crystal & symmetry & case & theory & remark & result \\
\hline
gas-phase reaction TaF2Cl3 → TaF2Cl2 + Cl & - & - & a collision-limit estimate on ωB97M-V//PBE0-D3(BJ) & not checked against measurements & upper bound on log10(k∞/s⁻¹) at 200 °C -24.3; upper bound on log10(k∞/s⁻¹) at 300 °C -17.0; upper bound on log10(k∞/s⁻¹) at 400 °C -11.9 \\
amorphous InGaZnO4 (cooled at 3 K/ps) & - & In atom (bonded to 5 O; to 6 O without the defect; 2.57 Å from the defect) at an O vacancy holding two H (charge +2; as one H on metal and a hydroxyl; the missing O was bonded to 1 In, 1 Ga and 2 Zn; nearest metals Ga at 1.9 Å, Zn at 2.1 Å, Zn at 2.5 Å, In at 2.6 Å and Ga at 3.5 Å) & DFT-r2SCAN & such values missed their lab check, which had only other elements; a learned potential made the glass; includes a lasting rearrangement of the glass & quadrupole coupling constant C_Q of ¹¹⁵In -436 MHz; electric-field-gradient (EFG) asymmetry η 0.51 \\
a-InGaO (In:Ga = 3:1) & - & O atom (neighbours Ga at 1.82 Å (which has 4 O), Ga at 1.91 Å (5 O), In at 2.15 Å (6 O)), defect-free, quenched sample 4, 1 eV broadening, energy scale calibrated to ZnO's measured peak & r2SCAN with half a core hole & such values missed their lab check; a learned potential made the glass & O K-edge XANES onset energy at σ = 0.25 Mb 532.55 eV; O K-edge absorption centroid position in the 528–548 eV window 539.15 eV; E$_{peak}$ (O K-edge XAS, peak 1 of 3) 534.8 eV; photon energy of O K-edge absorption peak 2 of 3 537.7 eV; O K-edge XANES peak position (peak 3 of 3) 540.5 eV \\
beta-Si$_{3}$N$_{4}$ & - & O$_{N}$-C$_{Si}$ associate, charge 0, spin 1/2, on the N site with 3 Si at a mean 1.73 Å, about Cs symmetry, nucleus: Si with 4 N at 1.73 to 1.74 Å, 4.68 Å from the atom with the most spin, mean of 2 alike & r2SCAN on HSE06 geometries & the isotropic part lacks core polarization & isotropic part of the ²⁹Si hyperfine tensor -5.15 MHz; anisotropic ²⁹Si hyperfine constant b (A∥ = a + 2b) 0.13 MHz \\
diffusion of an interstitial Al atom along the Σ5[001](310) symmetric tilt GB in RuAl (CsCl structure) & - & - & DFT-r2SCAN & not checked against measurements & ΔE$_{m}$ ([001]) 1.71 eV \\
formation of [Co(CH$_{4}$N$_{2}$S)(H$_{2}$O)$_{5}$]²⁺ from [Co(H$_{2}$O)$_{6}$]²⁺ and CH$_{4}$N$_{2}$S in aqueous solution with release of H$_{2}$O & - & ligand, in any protonation state: thiourea & PBE0-D3(BJ)/SMD//B3LYP-D4 with no outer waters & the same calculation in ωB97M-V/SMD missed its lab check; the method's mean absolute error on like measurements is 8.8 log units & log10 of the stability constant at 25 °C 1.2 \\
third transition state in the aqueous cleavage of the Ge-N bond of Ge(OH)3-NHGe(OH)3 (a cluster model of the oxidised surface of a nitride of Ge) by F⁻ & - & 3 further explicit waters, etchant at 1 mol/L, associative path; at this point: H transfer & ωB97M-V/SMD//B3LYP-D4 & - & Ge(central)–N(leaving) Wiberg index 0.40; net atomic charge of the germanium centre from intrinsic atomic orbitals 1.71 e; IAO partial charge of the leaving nitrogen atom -0.90 e \\
V_O near the SiO$_{2}$/Si$_{0.75}$Ge$_{0.25}$(110) interface, Si$_{0.75}$Ge$_{0.25}$ strained to Si & - & 3.4 Å into the amorphous SiO2 from interface 2, at a site bonded to 2 Si, Fermi level at the VBM of Si0.75Ge0.25, against O2 molecules & HISS & one site in one model; probably a metastable form; not checked against measurements & defect formation energy in charge state +1 6.69 eV \\
am-SiO$_{2}$ with a surface OH concentration of 4.1 per nm² & - & surface O atom (bonded to Si, and to Si of the adsorbate; 0.4 Å below the adsorbate-free surface's top heavy atom) beside the adsorbed product of the step O-H* + SiH2(NHtBu)2 → O-SiH2(NHtBu)* + tBuNH2, coverage 0.69 per nm² & r2SCAN+rVV10 & one small patch, and a learned potential made the glass; the surface is metastable, as it has a lower form; the product may have lower forms & O-Si bond distance 1.61 angstrom; O–Si bond length to the adsorbate 1.64 angstrom \\
Re$_{2}$Al & I4/mmm, tetragonal & 0.2 at.% excess Re & RPBE + transition-state theory with r2SCAN vibrations & the same calculation in r2SCAN missed its lab check on diffusion in compounds; a lower path may exist & E$_{a}$ of Al net-transport diffusivity (not tracer) at 300 °C, ⊥ c 4.70 eV; log10[D_Al (cm² s⁻¹)] for net mass transport, not tracer diffusion, at 100 °C, ⊥ c -66.1; log10[D_Al (cm² s⁻¹)] for net mass transport, not tracer diffusion, at 300 °C, ⊥ c -44.0; log10[D_Al (cm² s⁻¹)] for net mass transport, not tracer diffusion, at 400 °C, ⊥ c -37.8 \\
non-crystalline In–Ga–Zn oxide with [In]:[Ga]:[Zn] = 1:1:2 & - & O atom (bonded to 2 In and 2 Zn; 2.87 Å from the defect) at an O vacancy holding one H (charge +1; as H on metal; the missing O was bonded to 1 In, 1 Ga and 2 Zn; nearest metals Zn at 1.9 Å, Ga at 1.9 Å, In at 2.2 Å, Zn at 2.4 Å and In at 3.4 Å) & HSE06 on r2SCAN geometries & such values missed their lab check; a learned potential made the glass & C_Q(¹⁷O) -2.82 MHz \\
polar orthorhombic HfO$_{2}$ (space group Pca2₁) & - & (111) film at +1% biaxial strain, uniform polarization reversal through the tetragonal structure & HSE06 on r2SCAN+rVV10 geometries & - & theoretical VBM–CBM gap (at the transition state) 6.42 eV \\
Ru(0001), with a quarter layer of O in hcp hollows (2×2) & - & surface O atom (bonded to 3 Ru, and to Zr of the adsorbate; 0.2 Å above the adsorbate-free surface's top heavy atom) beside intact adsorbed ZrCl4, coverage 0.99 per nm² & r2SCAN+rVV10 & - & minimum bond distance r$_{min}$(O–Ru) 2.12 angstrom; max. O-Ru bond distance 2.14 angstrom; O–Zr bond length to the adsorbate 2.02 angstrom \\
elementary step SiF$_{2}$* → SiF* + F* at the Si/Ti-terminated (0001) surface of Ti$_{5}$Si$_{3}$ & - & - & RPBE//rev-vdW-DF2 & not checked against measurements; the program warned about an electronic state; its magnetic state may differ from rev-vdW-DF2's & reaction energy with each species adsorbed separately -0.60 eV \\
Pt & Fm-3m & solute Cu on the (111) surface, unreconstructed, with the B step (close-packed, with a triangular microfacet), on the vicinal (332) surface with terraces 12.8 Å wide, one Cu per 8.3 Å of step, relative to Cu in place of a top-layer Pt atom in the terrace's middle & RPBE on rescaled PBEsol geometries & not checked against measurements & site energy for substitution of a step-edge Pt atom -0.15 eV; E$_{site}$ (solute replacing top-layer Pt at the step foot) -0.01 eV; E$_{site}$ (solute adatom attached to the step, μ_Pt = E$_{bulk}$ per atom) 0.01 eV; site energy as a terrace adatom (extra Pt atom referenced to the bulk) 0.44 eV \\
non-crystalline In–Ga–Zn oxide with [In]:[Ga]:[Zn] = 3:1:2 & - & Ga atom (bonded to 4 O; to 5 O without the defect; 2.33 Å from the defect) at an O vacancy holding one H (charge +1; as H on metal; the missing O was bonded to 2 In, 1 Ga and 1 Zn; nearest metals Zn at 2.0 Å, In at 2.1 Å, Ga at 2.3 Å, In at 2.5 Å and Zn at 3.2 Å) & DFT-r2SCAN & such values missed their lab check; a learned potential made the glass & ⁷¹Ga C_Q 18.4 MHz; electric-field-gradient (EFG) asymmetry η 0.79 \\
bare Cu(111) & - & C atom (bonded to H and 2 N; C-N 1.33 to 1.35 Å) of intact adsorbed 1,2,4-triazole, coverage 1.14 per nm² & r2SCAN ΔSCF on r2SCAN+rVV10 geometries & not checked against measurements & core-level C 1s binding-energy shift (relative to C bonded to H and 2 N in gaseous triazole, 1.32 and 1.36 Å from its heavy neighbours, after adding the adsorbate-free surface's work function) -1.16 eV; initial-state part of the C 1s shift (relative to C bonded to H and 2 N in gaseous triazole, 1.32 and 1.36 Å from its heavy neighbours, after adding the adsorbate-free surface's work function) 1.57 eV; final-state (screening) part of the C 1s shift (relative to C bonded to H and 2 N in gaseous triazole, 1.32 and 1.36 Å from its heavy neighbours, after adding the adsorbate-free surface's work function) -2.73 eV \\
gas-phase reaction BiMe2(OH) → BiMe2 + OH & - & - & a collision-limit estimate on r2SCAN-D4//PBE0-D3(BJ) & not checked against measurements & upper bound on log10(k∞/s⁻¹) at 200 °C -15.6; upper bound on log10(k∞/s⁻¹) at 300 °C -9.9; upper bound on log10(k∞/s⁻¹) at 400 °C -5.8 \\
a-InGaO (In:Ga = 1:1) & - & Ga atom (neighbours O at 1.81, 1.85 and 1.91 Å; H at 1.60 Å; nearest metal Ga at 2.89 Å; 1.6 Å from the defect) at an O vacancy holding one H (charge +1; as H on metal; the missing O was bonded to 1 In and 2 Ga; nearest metals Ga at 1.8 Å, In at 2.0 Å, Ga at 2.7 Å, Ga at 3.0 Å and In at 3.2 Å) & HSE06 ΔSCF on r2SCAN geometries & not checked against measurements; a learned potential made the glass; without the cell's charged background, about 0.2 eV higher per unit of positive charge & Ga 2p core-level binding energy shift relative to the Ga average in the defect-free film -0.29 eV \\
[GeCl$_{6}$]²⁻ dianion in the aqueous phase & - & octahedral, singlet & ωB97M-V/SMD//B3LYP-D4 with no outer waters & - & germanium–chlorine Wiberg bond order (WBO) 0.61 \\
Te-I & - & point defect Ru$_{i}$ & DFT-HSE06 & an unsure finite-size correction; a lower state may be missing; spin-orbit coupling matters here, and is left out; less sure for a partly filled d or f shell; a charge may not be stable; this method missed its lab check & E(+2/+1) - E$_{VBM}$ 0.17 eV; E$_{CBM}$ - E(+2/+1) 0.55 eV; E(+1/0) - E$_{VBM}$ 0.35 eV; E$_{CBM}$ - E(+1/0) 0.37 eV; E(0/−1) - E$_{VBM}$ 0.48 eV; E$_{CBM}$ - E(0/−1) 0.24 eV \\
reaction PHBr$_{2}$(g) + e⁻ → PBr$_{2}$⁺(g) + H⁻(g) + e⁻ & - & - & r2SCAN-D4//ωB97X-D3(BJ) & not checked against measurements & thermochemical onset at 0 K 10.67 eV \\
clean surface of amorphous Al$_{2}$O$_{3}$ & - & ligand transfer O* + SO2Cl2 → O-SO2Cl* + Cl*, which hands Cl to a top Al atom (originally bonded to 3 O), 1.11 nm² cell & transition-state theory on rev-vdW-DF2//r2SCAN+rVV10 & not checked against measurements; a higher saddle may lie on the way; one patch of a glass that a learned potential made & common logarithm of the reaction frequency per free site in s⁻¹ at 150 °C, gas supplied at 1 Torr 1.8; common logarithm of the reaction frequency per free site in s⁻¹ at 250 °C, gas supplied at 1 Torr 1.6; common logarithm of the reaction frequency per free site in s⁻¹ at 350 °C, gas supplied at 1 Torr 1.5; log10 k$_{ads}$→TS (s⁻¹) at 150 °C, adsorbed state as reactant 7.0; log10 k$_{ads}$→TS (s⁻¹) at 250 °C, adsorbed state as reactant 8.3; log10 k$_{ads}$→TS (s⁻¹) at 350 °C, adsorbed state as reactant 9.2 \\
bare anatase TiO$_{2}$(101) slab & - & ordered monolayer of the sulfonic acid C18H38O3S (R-SO3H → RSO3* + H*, R = octadecyl, H* on a surface anion), 5.17 molecules per nm², 2 per cell & rev-vdW-DF2 & this kind of calculation missed its lab check & monolayer thickness (top atom of the uncoated surface to top atom of the molecules, excluding H) 23.4 angstrom \\